{"formula": "LiCuCo3O8", "sg": "C2/m, #12", "xc": "r²SCAN+U", "enthalpy of formation [eV per atom]": -1.0}
{"formula": "Ba3Au9Sn2", "sg": "Immm, #71", "xc": "DFT-r2SCAN", "enthalpy of formation [eV per atom]": -0.6}
{"formula": "V2Co3Ga2", "sg": "R-3m", "xc": "DFT-r2SCAN", "enthalpy of formation [eV per atom]": -0.2}
{"formula": "CuMgO2", "sg": "Cmmm, #65", "xc": "r²SCAN+U", "enthalpy of formation [eV per atom]": -1.8}
{"formula": "Ga4GeSb2Te", "sg": "I-42m, #121", "xc": "r²SCAN+rVV10", "enthalpy of formation [eV per atom]": -0.2}
{"formula": "Rb3BaCe2S6", "sg": "C2/m, #12", "xc": "r²SCAN+rVV10", "enthalpy of formation [eV per atom]": -2.0}
{"formula": "SiO2", "sg": "I-43m", "xc": "DFT-r2SCAN", "enthalpy of formation [eV per atom]": -3.0, "measured": "SiO2 (alpha quartz, P3121): formation enthalpy = -910.7 kJ/mol (single crystal, 298.15 K)"}
{"formula": "BaCaLa2In4", "sg": "R-3m, #166", "xc": "DFT-r2SCAN", "enthalpy of formation [eV per atom]": -0.5}
{"formula": "Ti3NiIr2Al3", "sg": "P-62m, #189", "xc": "DFT-r2SCAN", "enthalpy of formation [eV per atom]": -0.9}
{"formula": "Rb4Sm3PuS8", "sg": "R-3m, #166", "xc": "r²SCAN+rVV10", "enthalpy of formation [eV per atom]": -2.1}
{"formula": "PaTe2At2", "sg": "C2/m", "xc": "r²SCAN+rVV10", "enthalpy of formation [eV per atom]": -0.8}
{"formula": "ScCoSn4", "sg": "I4/mcm", "xc": "DFT-r2SCAN", "enthalpy of formation [eV per atom]": -0.1}
{"formula": "RbPuP2S7", "sg": "P21/c, #14", "xc": "DFT-r2SCAN", "enthalpy of formation [eV per atom]": -1.0}
{"formula": "Ir4CuGa3", "sg": "I4/mmm, #139", "xc": "DFT-r2SCAN", "enthalpy of formation [eV per atom]": -0.4}
{"formula": "CaAs", "sg": "P-62m", "xc": "r²SCAN+rVV10", "enthalpy of formation [eV per atom]": -1.3}
{"formula": "Rb3BiNp2Te6", "sg": "C2/m, #12", "xc": "r²SCAN+rVV10", "enthalpy of formation [eV per atom]": -1.2}